Formula & Space group & Theory & Remark & ΔHf [eV per atom] \\
\hline
InZrSc5Sn & Amm2 & r²SCAN & - & -0.40 \\
Nb6Mo & R-3 & PET-OMAD-S (machine-learned potential) & - & -0.02 \\
LuAg4 & I4/m & optB88-vdW & doubtful: it includes the strain energy of another functional's geometry & -0.23 \\
Rh2CoAs & I4/mmm & HSE & - & -0.50 \\
V3Mo2 & R-3m & GGA-PBEsol & - & -0.12 \\
Y2MnRu2 & Immm & GGA-PBEsol & - & -0.15 \\
Mg2ZnAs2 & Ibam & PET-OMat-S (machine-learned potential) & - & -0.41 \\
Zn2AgGaSe4 & Amm2 & r²SCAN & - & -0.60 \\
AlSb2GaN4 & I-4 & WC & doubtful: it includes the strain energy of another functional's geometry & 0.12 \\
brannerite-type zinc metavanadate & - & r²SCAN & - & -2.36 \\
NaBa2PtO6 & P4/mmm & r²SCAN & - & -1.43 \\
L21 TiRu2Al & - & RPA@PBEsol & doubtful: it includes the strain energy of another functional's geometry & -0.74 \\